[r2SCAN meta-GGA] Ba2HOI (Cmme): optical dielectric constant calculated with r2SCAN = 3.75